HgCu<sub>2</sub>Ba<sub>4</sub>Tl<sub>2</sub>O<sub>10</sub> in I4/mmm / HSE06 / calculated bandgap: 0.9 eV